DFT results

(NH₄)₂HAsO₄ (P2₁/c, no. 14) | r2SCAN+rVV10 | electric field gradient (EFG) Vzz at arsenic nuclei 7.24 ×10²¹ V/m² | EFG asymmetry parameter η at the As site 0.23 | abs(CQ) for As 54.4 MHz | highest NQR transition frequency for As 27.5 MHz
SnMo₆Se₈ Chevrel phase | DFT-r2SCAN | electronic density of states at the Fermi level N(EF) 0.45 per eV per atom
KGa₂VO₆ (C2/c, no. 15) | DFT-r2SCAN | calculated minimum direct energy gap 3.39 eV
RbAg₂BrCl₂ (P2₁/m, no. 11) | r2SCAN+rVV10 | calculated energy gap 2.30 eV
K2CdHBr5 (Cmc21) | DFT-HSE06 | calculated minimum direct energy gap 3.96 eV | calculated band gap with SOC 3.88 eV
CsSb(SO₄)₂ (P2₁2₁2₁, no. 19) | DFT-HSE06 | calculated energy gap 5.67 eV
Cs₃Sb₂I₆Cl₃ (P-3m1, no. 164) | r2SCAN+rVV10 | formation energy from the elements -1.25 eV atom⁻¹
Pd4Sn3 (I4/mmm) | DFT-r2SCAN | Pd 4d orbital occupancy per atom 9.4 | barycentre of the filled part of the Pd 4d band referenced to the Fermi energy -3.30 eV | Sn 5s orbital occupancy per atom 1.4 | barycentre of the filled part of the Sn 5s band referenced to the Fermi energy -7.71 eV | Sn 5p orbital occupancy per atom 2.5 | barycentre of the filled part of the Sn 5p band referenced to the Fermi energy -4.04 eV
Pd₈Si₂S (C2/m, no. 12) | DFT-r2SCAN | electronic density of states at the Fermi level N(EF) 0.35 per eV per atom
La₅Ga₂Te₂ (Cmce, no. 64) | r2SCAN+rVV10 | partial DOS of La 5d states at EF per eV and La atom 0.79 | partial DOS of La 4f states at EF per eV and La atom 0.067 | partial DOS of Ga 4s states at EF per eV and Ga atom 0.007 | partial DOS of Ga 4p states at EF per eV and Ga atom 0.17 | partial DOS of Te 5s states at EF per eV and Te atom 0.007 | partial DOS of Te 5p states at EF per eV and Te atom 0.058
La₂YSn₂ (P4/mbm, no. 127) | DFT-r2SCAN | magnetic moment per atom 0.13 μB per atom
CoAs₂O₆ (P-31m, no. 162) | GW (G0W0@r2SCAN) | calculated minimum direct energy gap 3.92 eV | calculated band gap with SOC 3.90 eV | QP renormalization factor Z_VBM 0.69 | quasi-particle pole strength at the conduction band bottom 0.77
LaAuZn2In (I-4m2) | DFT-r2SCAN | Zn 3d orbital occupancy per atom 9.9 | barycentre of the filled part of the Zn 3d band referenced to the Fermi energy -7.38 eV | In 5s orbital occupancy per atom 1.4 | barycentre of the filled part of the In 5s band referenced to the Fermi energy -5.68 eV | In 5p orbital occupancy per atom 2.8 | barycentre of the filled part of the In 5p band referenced to the Fermi energy -2.64 eV
pyrochlore Dy₂Ru₂O₇ | DFT-r2SCAN (remark: 4f levels left out; 4f moments left out) | pressure coefficient of the band gap dE_g/dP -3.6 meV/GPa | calculated bandgap volume deformation potential αV 0.76 eV | calculated volume deformation potential of the minimum direct band gap 0.76 eV | d ln M/d ln V 0.39 | bulk modulus of elasticity 213 GPa
Sc₂ZrCu₄Si₄ (Immm, no. 71) | DFT-r2SCAN | stiffness coefficient c44 93.9 GPa | stiffness coefficient c55 80.7 GPa | stiffness coefficient c66 118 GPa
LaMg₂Al₂ (I4/mmm, no. 139) | DFT-r2SCAN | unscreened plasma energy of the conduction electrons 3.79 eV | minimum Drude plasma frequency over polarization directions 3.52 eV | lowest plasmon energy 12.17 eV | −ε1/ε2 at 633 nm 0.13 | solar absorptance at zero transmittance 39 % | VLT (10 nm film) 22 %